The reaction O-[C3H9Si]* + HfCl4 → O-HfCl3* + [C3H9Si]Cl at a full inhibitor layer of (dimethylamino)trimethylsilane (bound by SiMe3(NMe2) → SiC3H9* + C2H6N*; 0.7 per nm²) on dried amorphous SiO2, with strained, exposed Si and 1.4 free OH per nm² (1.45 nm² cell) was studied in r2SCAN+rVV10 (remark: one patch of a glass that a learned potential made; the slab has a lower form), where its reacting Si-Cl distance at the transition state equals 2.68 Å, its reacting Hf-O distance at the transition state equals 2.10 Å, its reacting Si-O distance at the transition state equals 2.19 Å and its reacting Hf-Cl distance at the transition state equals 2.50 Å.
The reaction [C4H9S]* + GaMe3 → Me* + [C4H9S]GaMe2 (GaMe3 = trimethylgallium) at a full inhibitor layer of butanethiol (bound by BuSH → C4H9S* + ½ H2; 5.6 per nm²) on clean TiN(100) surface (1.78 nm² surface unit cell) was studied in r2SCAN+rVV10 (remark: not checked against measurements; in the adsorbed product the ligand only bridges to the surface; the reference layer relaxed to a lower form), where its reaction energy (from the separated reactants to the adsorbed products) equals 1.10 eV.
Within RPBE//r2SCAN+rVV10, the reaction C4H3S* + H2O → thiophene + OH* at a full inhibitor layer of thiophene (bound by thiophene → C4H3S* + ½ H2; 4.7 per nm²) on bare Cu(111) (1.48 nm² cell) (remark: r2SCAN+rVV10 missed its lab check on layers' densities and losses; a higher saddle may lie on the way; includes a rearrangement of the surface; other bonds change too; the reference surface relaxed to a lower form; the surface rearranged as it relaxed) is found to have an activation barrier (from the adsorbed state) of 1.36 eV.
Tricarbonyl(cycloheptatriene)molybdenum adsorbed on a full inhibitor layer of butanethiol (bound by BuSH → C4H9S* + ½ H2; 6.1 per nm²) on bare (110) face of tungsten (10 Pa gas pressure, 1.48 nm² cell) was studied in transition-state theory on r2SCAN+rVV10 (remark: not checked against measurements; its electronic state is in doubt; with estimated vibrations), where its log10 of the equilibrium fractional coverage by the intact molecule, ignoring reactions (250 °C) equals -10.5.
The reaction [C6H6N]* + ZrCl4 → Cl* + [C6H6N]ZrCl3 at a full inhibitor layer of aniline (bound by aniline + OH* → C6H6N* + H2O; 4.2 per nm²) on amorphous HfO2 with 6.7 OH per nm² (1.19 nm² cell) was studied in ωB97M-V//r2SCAN+rVV10 (remark: not checked against measurements; one patch of a glass that a learned potential made), where its transition-state energy (relative to the separated reactants) equals 0.48 eV, its activation barrier (from the adsorbed state) equals 1.20 eV, its reaction energy (from the separated reactants to the adsorbed products) equals -1.04 eV and its reaction energy (from the separated reactants to the separated products) equals 0.06 eV.
Within r2SCAN+rVV10, the reaction Ru(EtCp)2 → C14H17Ru* + H* (by C-H scission; Ru(EtCp)2 = bis(ethylcyclopentadienyl)ruthenium) at a full inhibitor layer of butyl(dimethylamino)dimethylsilane (bound by SiMe2(nBu)(NMe2) → SiC8H20N* + ½ H2; 1.9 per nm²) on bare (0001) face of ruthenium (1.57 nm² surface unit cell) (remark: an unconfirmed saddle; the inhibitors move aside, over an unknown barrier) is found to have a Bader charge of the reacting Ru atom at the transition state of 0.12 e, a Bader charge of the reacting C atom at the transition state of -0.23 e and a Bader charge of the reacting H atom at the transition state of -0.04 e.